Calculated properties

GeLa4Mg3 (110) surface in P4/mmm, 5.6 Å film; HSE06 (remark: doubtful: it includes the strain energy of another functional's geometry); surface energy γ: 0.8 J m-2
wurtzite-derived Mg2N3Sb; PBEsol+D3(BJ); calculated minimum direct band gap: 1.521 eV
ordered ZnTe0.25S0.75 in P-43m; optB88-vdW; energy of mixing ΔE_mix (reference states: ZnS and ZnTe, both in space group F-43m): 53.17 meV atom⁻¹
Rb2Li4Ac2Bi3Sb in Cm; HSE06; elastic-constant Debye temperature TD: 181.8 K
Ba4PSn in P4/mmm; PBEsol; electronic density of states near the Fermi level (within about 0.2 eV): 0.693 states/eV per atom; polycrystalline shear modulus in the Voigt-Reuss-Hill approximation: 10.03 GPa; VRH-averaged elastic modulus E: 26.60 GPa; stiffness matrix element C11: 40.16 GPa; stiffness matrix element C12: 22.78 GPa; stiffness matrix element C13: 12.83 GPa
CuAl2-type Ta2Ni in I4/mcm, Ag substituting for Ni, 1 in 8; r2SCAN; energy of substitution: 2.5 eV
KV5S8 in C2/m, neutral V vacancy (site 3 of 3), 28-atom cell, from the pure elements; optB88-vdW (remark: doubtful: it includes the strain energy of another functional's geometry); E_form: 2.2 eV
Ga5InMg6 (010) surface in C2/m, 12.9 Å film; r2SCAN; E_vac − EF: 3.8 eV
GeH3K in P2_1/m, Sb_Ge, 1 in 6; LDA (remark: doubtful: it includes the strain energy of another functional's geometry); energy of substitution: 1.9 eV
CoCuOPd2 in P4/mmm; r2SCAN-L; electronic density of states near the Fermi level (within about 0.4 eV): 0.662 states/eV per atom; spin polarization near EF: -53.18 %; maximum local spin moment: 1.462 μB
In2GeSTe2 in I4mm, Br substituting for S, 1 in 5; PBEsol; electronic density of states near the Fermi level (within about 0.4 eV): 0.398 states/eV per atom
Cu2InPd8 in C2/m; PBEsol; electronic density of states near the Fermi level (within about 0.4 eV): 0.963 states/eV per atom